Simulation summary

| Crystal | Symmetry | Case | Theory | Remark | Result |
|---|---|---|---|---|---|
| Zn3CdSeTeS2 | Pmm2 | - | PET-OMat-S (machine-learned potential) | - | mean atomic volume 24.7 Å3/atom |
| K2Fr2OCl2 | I4/mmm | - | r2SCAN+D3(BJ)-ATM | - | orientationally averaged effective hole mass (harmonic average) 1.731 m₀ |
| Al4PtNi | P4/mmm | - | BEEF-vdW | doubtful | frequency of the highest optical mode at Γ in the computed cell 343.6 cm^-1 |
| Ba2CuO3 | Immm | +1% uniaxial strain along [001] | PBEsol | - | mean atomic volume 16.6 Å3/atom |
| Sc2Ge | P-3m1 | - | rVV10 | - | mean atomic volume 25.1 Å3/atom |
| TiNbVBi | I4/mmm | +1% biaxial strain in the (100) plane | PBEsol | - | min. optical phonon freq. at Γ (imag. as negative) 71.88 cm^-1 |
| BaSrSi | P42/mmc | - | rSCAN | - | calculated electronic band gap 0.00 eV |
| AgPt2Pd2Ba | Imm2 | - | PBEsol | without LO-TO splitting | top zone-centre optical mode 231 cm^-1 |
| Sc2CF2 | P-3m1 | - | v2-sregTM | - | electron band mass 0.61 m₀ |
| CuGePS | R3m | - | HSE06 | - | mean atomic volume 18.9 Å3/atom |
| VHfI6 | C2/m | biaxial ε_∥ = -0.75%, (0001) plane | rVV10 | - | total magnetic moment per atom 0.00 μB/atom |
| Pd2NiTi3Ge3 | Amm2 | - | r2SCAN+rVV10 | - | mean atomic volume 14.8 Å3/atom |
| CdRuSr2O6 | C2/m | - | PBEsol | - | B_0 129 GPa |
| ZrSnPt3Se10 | P3m1 | at 1.5 GPa | HISS | - | calculated electronic band gap 0.00 eV |
| D019 Ir3Mo | - | - | PET-OMat-S (machine-learned potential) | without LO-TO splitting | top zone-centre optical mode 219 cm^-1 |
| Ga2In3P5 | Imm2 | - | PBEsol | - | mean atomic volume 23.1 Å3/atom |